[HSE06 ΔSCF on r2SCAN geometries] InGaZnO4 in P2/m, Al on Zn's site next to a vacancy of In, Ga and Zn ordered in rows, charge -2, on the In site with 6 O at 2.15 to 2.21 Å, atom: O with 1 Zn at 1.88 Å and 2 In at 2.06 Å, 2.4 Å from the defect (remark: such values missed their lab check): O 1s BE shift referenced to the same crystallographic site in the pristine host = -1.64 eV, O 1s XPS chemical shift vs. the mean of all oxygen sites in the defect-free crystal = -1.87 eV
[HSE06 ΔSCF on HSE06+D3(BJ) geometries] 1L MoS₂ covered by amorphous SiO₂, O atom (bonded to 2 Si at 1.62 to 1.63 Å with an angle of 133°; 7.9 Å into the amorphous SiO2 from the interface) in a stack (remark: atoms' shifts narrowly missed their lab check; one small model of the interface): O 1s core-level shift with respect to the mean binding energy in the a-SiO₂ interior = -0.01 eV
[PBEsol ΔSCF on r2SCAN geometries] W(110)/amorphous Al₂O₃/W(110) stack, O atom (bonded to 3 Al at 1.78 to 1.88 Å; 5.2 Å into the amorphous Al2O3 from the electrode's outer plane) in a stack (remark: atoms' shifts narrowly missed their lab check; one small model of the interface; the stack has a lower, rebuilt form; the shift's zero is unsure by a few tenths of an eV): O 1s XPS chemical shift referenced to the average binding energy of amorphous Al₂O₃ sites 3 to 5.5 Å from the metal = 0.55 eV, initial-state O 1s binding-energy shift, referenced to the average in the a-Al₂O₃ at 3–5.5 Å from the metal = 0.32 eV, total minus initial-state O 1s core-level shift (both relative to the mean line in amorphous Al₂O₃ at 3 to 5.5 Å from the metal) = 0.23 eV
[r2SCAN ΔSCF on r2SCAN+rVV10 geometries] hydroxyl-terminated wurtzite ZnO(0001) with bridging OH at a surface density of 5.6 nm⁻², O atom (in C2H3O2; bonded to C, and to Zn of the surface; one of 2 alike) of reacted acetic acid (split into C2H3O2 (on Zn) and H (on O)), surface coverage 0.92 nm⁻² (remark: not checked against measurements; the slab has an unscreened polarization field; other products may be lower): chemical shift ΔEb of the oxygen 1s binding energy relative to oxygen bonded to carbon in AcOH vapour = -3.01 eV, initial-state contribution to the O 1s core-level shift relative to O bonded to C in gas-phase AcOH = -1.10 eV, final-state relaxation contribution to the O 1s chemical shift from oxygen bonded to carbon in the free AcOH molecule = -1.91 eV
[PBEsol ΔSCF on r2SCAN geometries] cubic In₂O₃, selenium atom occupying an oxygen lattice site, charge 0, atom: O with 4 In at 2.14 to 2.28 Å, 2.8 Å from the defect (remark: such values missed their lab check): O 1s binding energy shift with respect to the pristine bulk = -0.26 eV
[r2SCAN ΔSCF on HSE06 geometries] amorphous Al₂O₃ on an amorphous InGaZn₄O₇ substrate, O atom (bonded to 1 H at 0.97 Å and 3 Al at 1.98 to 2.10 Å; bonded to the added H; 1.7 Å into the amorphous Al2O3 from the interface) at an O vacancy with added 2 H (charge +4; 0.1 Å into the amorphous InGaZn4O7 from the interface) in a stack (remark: atoms' shifts narrowly missed their lab check; one small model of the interface; includes a wider rearrangement of the stack; the passivant doesn't stay bonded at the defect; includes this model's interface dipole): O 1s binding energy shift relative to the average inside the defect-free amorphous InGaZn₄O₇ = 3.37 eV
[r2SCAN ΔSCF] HfZrO₄ in Pc, no. 7, scandium atom occupying a hafnium lattice site, polar orthorhombic phase, Hf and Zr in alternate (001) planes, charge -1, atom: O with 2 Zr at 2.10 to 2.24 Å, 1 Hf at 2.19 Å and 1 Sc at 2.19 Å, 2.2 Å from the defect (remark: such values missed their lab check): O 1s BE shift referenced to the same crystallographic site in the pristine host = -0.43 eV, O 1s XPS chemical shift vs. the mean of all oxygen sites in the defect-free crystal = -0.20 eV, initial-state O 1s binding-energy shift with respect to the corresponding site in the pristine crystal = -0.39 eV, core-hole screening component of the oxygen 1s XPS chemical shift vs. the same crystallographic site in the defect-free crystal = -0.04 eV
[r2SCAN ΔSCF on r2SCAN+rVV10 geometries] pristine AlN(101̄0), O atom (in CH3O; bonded to C, and to Al of the surface) of reacted MeOH (split into CH3O (on Al) and H (on N)), surface coverage 1.08 nm⁻² (remark: not checked against measurements; other products may be lower): O 1s BE shift from O bonded to H and C in methanol vapor = -3.66 eV, initial-state part of the O 1s shift (relative to O bonded to H and C in gaseous MeOH) = -1.37 eV, final-state (screening) part of the O 1s shift (relative to O bonded to H and C in gaseous MeOH) = -2.29 eV
[PBEsol ΔSCF on HSE06 geometries] amorphous Al₂O₃ on an amorphous SiO₂ substrate, O atom (bonded to 1 Si at 1.59 Å and 1 Al at 1.71 Å with an angle of 119°; 2.7 Å from the defect's centre; 0.4 Å into the amorphous SiO2 from the interface) at an O vacancy (charge +2; 1.2 Å into the amorphous Al2O3 from the interface) in a stack (remark: atoms' shifts narrowly missed their lab check; one small model of the interface; includes a wider rearrangement of the stack; includes this model's interface dipole): O 1s binding energy shift relative to the average inside the defect-free amorphous Al₂O₃ = 0.67 eV, O 1s ΔBE (initial-state part, ref. mean BE inside a-Al₂O₃ without the defect) = 0.31 eV, O 1s final-state shift, referenced to the mean peak position in the interior of the pristine amorphous Al₂O₃ = 0.36 eV
[r2SCAN ΔSCF on r2SCAN+rVV10 geometries] Si(100)-(2×1), with one Cl on each dimer atom, O atom (bonded to Ru; one of 2 alike) of intact adsorbed RuO4, coverage 0.85 per nm² (remark: not checked against measurements; at best metastable, as a reacted form is lower; a bond of the surface opens; less sure, as electrons probably drifted into a level that the hole pulls down): chemical shift ΔEb of the oxygen 1s binding energy relative to oxygen bonded to ruthenium in RuO₄ vapour = -2.75 eV, final-state relaxation contribution to the O 1s chemical shift from oxygen bonded to ruthenium in the free RuO₄ molecule = -2.40 eV
[r2SCAN ΔSCF on r2SCAN+rVV10 geometries] TiN(111), with a full layer of NH in the places of the next N, O atom (in ClMoO2; bonded to Mo; accepting 2 H bonds from N; one of 2 alike) of the adsorbed product of the step N-H* + MoO2Cl2 → N-MoO2Cl* + HCl, coverage 1.08 per nm² (remark: not checked against measurements; an idealized termination; the product may have lower forms): O 1s BE shift (after adding the work function of the surface without adsorbates, reference: O attached to Mo in MoO₂Cl₂ vapor) = -5.73 eV, initial-state part of BE(O 1s) + Φ(adsorbate-free surface) − BE(1s of Mo-bonded O in MoO₂Cl₂ gas) = -2.97 eV, O 1s final-state shift (screening part only) vs. Mo-bonded O in MoO₂Cl₂(g), after adding the adsorbate-free surface work function = -2.76 eV
[PBEsol ΔSCF on HSE06 geometries] SiO₂ on strained Si₀.₅Ge₀.₅(001) lattice-matched in plane to Si, O atom (bonded to 1 H at 0.96 Å and 1 Si at 1.61 Å with an angle of 121°; 5.3 Å into the amorphous SiO2 from the interface) in a stack (remark: atoms' shifts narrowly missed their lab check; one small model of the interface; the alloy is an ordered stand-in): O 1s core-level shift with respect to the mean binding energy in the a-SiO₂ interior = -0.24 eV, initial-state component of the oxygen 1s chemical shift from the mean peak position inside the amorphous SiO₂ = -0.59 eV, O 1s binding-energy shift due to final-state effects (reference: average line inside the amorphous SiO₂ film) = 0.35 eV
[HSE06 ΔSCF] SiO₂/Si(001) under 1.5% biaxial compressive strain, O atom (bonded to 3 Si at 1.76 to 1.86 Å; 2.6 Å from the defect's centre; 1.6 Å into the Si from the interface) at interstitial H (charge +1; 0.5 Å into the amorphous SiO2 from the interface) in a stack (remark: atoms' shifts narrowly missed their lab check; one small model of the interface; includes a wider rearrangement of the stack; includes this model's interface dipole): O 1s binding energy shift relative to the average inside the defect-free amorphous SiO₂ = 0.61 eV
[r2SCAN ΔSCF on r2SCAN+rVV10 geometries] am-SiO₂ with a surface OH concentration of 4.1 per nm², O atom (in C8H20HfO4; bonded to C and Hf; one of 3 alike) of reacted Hf(OEt)4 (split into C6H15HfO3 (on O) and C2H5O (on Si)), surface coverage 0.34 nm⁻² (remark: not checked against measurements; one small patch, and a learned potential made the glass; the surface is metastable, as it has a lower form; other products may be lower): core-level O 1s binding-energy shift (relative to O bonded to C and Hf in gaseous Hf(OEt)4) = -0.27 eV, initial-state part of the O 1s shift (relative to O bonded to C and Hf in gaseous Hf(OEt)4) = 0.30 eV, final-state (screening) part of the O 1s shift (relative to O bonded to C and Hf in gaseous Hf(OEt)4) = -0.57 eV
[LAK ΔSCF on r2SCAN geometries] amorphous Ga2O3, O atom (neighbours Ga at 1.83 Å (which has 4 O), Ga at 1.85 Å (4 O), Ga at 2.12 Å (5 O); 3.38 Å from the defect) at an O vacancy holding one H (charge -1; as H on metal; the missing O was bonded to 3 Ga; nearest metals Ga at 1.8 Å, Ga at 1.9 Å, Ga at 2.4 Å, Ga at 3.3 Å and Ga at 3.6 Å) (remark: not checked against measurements; a learned potential made the glass; metals trap two of the electrons, and in HSE06 such forms are almost never as stable as charge +1; without the cell's charged background, about 0.2 eV higher per unit of positive charge): O 1s core-level shift (CLS) from the mean O binding energy in the pristine film = 0.30 eV
[LAK ΔSCF on r2SCAN geometries] a-In–Ga–Zn–O with cation ratio In:Ga:Zn = 2:1:1, O atom (of a hydroxyl; neighbours In at 2.24 Å (which has 5 O), In at 2.29 Å (6 O), In at 2.31 Å (5 O); H at 0.986 Å; 0.99 Å from the defect) at an O vacancy holding two H (charge +2; as one H on metal and a hydroxyl; the missing O was bonded to 1 In, 1 Ga and 1 Zn; nearest metals Ga at 1.8 Å, Zn at 2.1 Å, In at 2.1 Å, Ga at 3.0 Å and Zn at 3.6 Å) (remark: a learned potential made the glass; includes a lasting rearrangement of the glass; without the cell's charged background, about 0.2 eV higher per unit of positive charge): O 1s core-level shift (CLS) from the mean O binding energy in the pristine film = 1.35 eV
[HSE06 ΔSCF] amorphous HfO2 on amorphous InGaZn4O7, O atom (bonded to 3 Hf at 2.08 to 2.22 Å; 3.9 Å from the defect's centre; 1.7 Å into the amorphous HfO2 from the interface) at an O vacancy with 2 N in place of 2 O beside it (charge 0; 1.1 Å into the amorphous InGaZn4O7 from the interface) in a stack (remark: atoms' shifts narrowly missed their lab check; one small model of the interface; includes a wider rearrangement of the stack; includes this model's interface dipole): O 1s binding energy shift relative to the average inside the defect-free amorphous InGaZn₄O₇ = -0.72 eV
[LAK ΔSCF on r2SCAN geometries] a-GaZnO (Ga:Zn = 1:5), O atom (of those within 4 Å) whose 1s level changes most at an O vacancy holding one H (charge +1) (remark: not checked against measurements; a learned potential made the glass; without the cell's charged background, about 0.2 eV higher per unit of positive charge; some sites include a lasting rearrangement of the glass): O 1s BE shift vs. the defect-free film's O mean (average of 6 sites) = 0.19 eV, O 1s core-level shift (CLS) from the mean O 1s BE of the defect-free film, minimum across 6 sites = -0.51 eV, XPS binding-energy shift of O 1s from the oxygen average in the defect-free film (highest value among 6 sites) = 0.83 eV
[r2SCAN ΔSCF] amorphous In-Ga-Zn oxide (In:Ga:Zn = 1:3:6), O atom (neighbours Zn at 1.93 Å (which has 4 O), Zn at 2.02 Å (5 O), Zn at 2.05 Å (4 O), In at 2.12 Å (5 O)), defect-free, quenched sample 3 (remark: not checked against measurements; a learned potential made the glass): O 1s core-level shift (CLS) from the mean O binding energy in the pristine film = -0.83 eV
[HSE06 ΔSCF] Ge(001)–GeO₂ interface model 2, O atom (bonded to 3 Ge at 1.85 to 1.95 Å; 1.9 Å from the defect's centre; 1.0 Å into the Ge from the interface) at a Ge dangling bond (backed by two O and one Ge) (charge +1; 0.2 Å into the amorphous GeO2 from the interface) in a stack (remark: atoms' shifts narrowly missed their lab check; one small model of the interface; includes this model's interface dipole): O 1s binding energy shift relative to the average inside the defect-free amorphous GeO₂ = 0.33 eV
[r2SCAN ΔSCF on r2SCAN+rVV10 geometries] clean Mo(110) surface, O atom (bonded to C, and to Mo of the surface; accepting an H bond from O) of intact adsorbed acetylacetone (enol), surface coverage 0.89 nm⁻² (remark: not checked against measurements): core-level O 1s binding-energy shift (relative to O bonded to C in gaseous Hacac, after adding the adsorbate-free surface's work function) = -1.41 eV, initial-state part of the O 1s shift (relative to O bonded to C in gaseous Hacac, after adding the adsorbate-free surface's work function) = 1.56 eV, final-state (screening) part of the O 1s shift (relative to O bonded to C in gaseous Hacac, after adding the adsorbate-free surface's work function) = -2.97 eV
[r2SCAN ΔSCF on r2SCAN+rVV10 geometries] pristine monoclinic ZrO₂(1̄11), O atom (bonded to H and C, and to Zr of the surface) of intact adsorbed HCOOH, surface coverage 0.75 nm⁻² (remark: not checked against measurements; at best metastable, as a reacted form is lower): BE(O 1s) − BE(O 1s of O bonded to H and C in gaseous HCOOH) = -2.25 eV, initial-state part of the O 1s shift (relative to O bonded to H and C in gaseous HCOOH) = -0.13 eV, final-state (screening) part of the O 1s shift (relative to O bonded to H and C in gaseous HCOOH) = -2.12 eV
[HSE06 ΔSCF] amorphous Al₂O₃ on an amorphous InGa₃Zn₂O₈ substrate, O atom (bonded to 3 Al at 1.80 to 1.89 Å; 4.8 Å into the amorphous Al2O3 from the interface) in a stack (remark: atoms' shifts narrowly missed their lab check; one small model of the interface; includes this model's interface dipole): O 1s core-level shift with respect to the mean binding energy in the a-InGa₃Zn₂O₈ interior = -0.44 eV
[PBEsol ΔSCF on HSE06 geometries] Al₂O₃/Ge(001) interface, O atom (bonded to 2 Al at 1.69 to 1.72 Å with an angle of 130°; 0.9 Å into the amorphous Al2O3 from the interface) in a stack (remark: atoms' shifts narrowly missed their lab check; one small model of the interface): O 1s core-level shift with respect to the mean binding energy in the a-Al₂O₃ interior = -1.74 eV, initial-state component of the oxygen 1s chemical shift from the mean peak position inside the amorphous Al₂O₃ = -1.24 eV, O 1s binding-energy shift due to final-state effects (reference: average line inside the amorphous Al₂O₃ film) = -0.50 eV